* HfO2/SiO2 gate stack on Si(001), O atom (bonded to 3 Hf at 2.00 to 2.12 Å; 2.6 Å from the defect's centre; 4.5 Å into the amorphous HfO2 from the SiO2/HfO2 interface nearest the channel's upper face) at an O vacancy (charge +2; 3.5 Å into the amorphous HfO2 from the SiO2/HfO2 interface nearest the channel's upper face) in a stack: PBEsol ΔSCF on HSE06 geometries (remark: atoms' shifts narrowly missed their lab check; one small model of the interface; atoms move off their sites; the defect has rebonded away from its first site; a final state kept from drawing electrons into an empty level; includes this model's interface dipole) O 1s core-level shift (CLS) referenced to the mean binding energy within the a-SiO2 on the channel's upper side in the absence of the defect -1.48 eV, initial-state part of the O 1s shift relative to the mean line inside the amorphous SiO2 on the channel's upper face without the defect -0.20 eV, screening contribution to the O 1s CLS vs. the mean line in defect-free amorphous SiO2 on the upper face of the channel -1.28 eV
* amorphous Ga-Zn oxide (Ga:Zn = 5:1), O atom (neighbours Ga at 1.81 Å (which has 4 O), Ga at 1.90 Å (3 O), Zn at 1.96 Å (4 O); 3.1 Å from the defect) at an O vacancy (charge 0; the missing O was bonded to 3 Ga; nearest metals Ga at 1.5 Å, Ga at 1.5 Å, Ga at 2.4 Å, Ga at 2.9 Å and Ga at 3.3 Å): r²SCAN ΔSCF (remark: not checked against measurements; a learned potential made the glass) core-electron binding energy shift ΔCEBE of O 1s from the O mean in the defect-free film -0.46 eV
* amorphous indium-gallium oxide (1:2 In:Ga), O atom (of a hydroxyl; neighbours Ga at 2.01 Å (which has 5 O), In at 2.20 Å (6 O); H at 0.973 Å; 0.97 Å from the defect) at interstitial H (charge -1; as a hydroxyl; nearest metals Ga at 2.4 Å, Ga at 2.6 Å, In at 2.7 Å, Ga at 2.9 Å and In at 2.9 Å): r²SCAN ΔSCF (remark: a learned potential made the glass; metals trap two of the electrons, and in HSE06 such forms are almost never as stable as charge +1; includes a lasting rearrangement of the glass; without the cell's charged background, about 0.2 eV higher per unit of positive charge) core-electron binding energy shift ΔCEBE of O 1s from the O mean in the defect-free film 1.05 eV
* anatase TiO2(001) hydroxylated to 4.7 terminal OH groups/nm², O atom (bonded to H and C, and to Ti of the surface) of intact adsorbed BuOH, adsorbed at an areal density of 0.78/nm²: r²SCAN ΔSCF on r²SCAN+rVV10 geometries (remark: not checked against measurements; the real surface's full reconstruction is left out) core-level O 1s binding-energy shift (relative to O bonded to H and C in gaseous BuOH) 0.44 eV, initial-state part of the O 1s shift (relative to O bonded to H and C in gaseous BuOH) 2.33 eV, final-state (screening) part of the O 1s shift (relative to O bonded to H and C in gaseous BuOH) -1.89 eV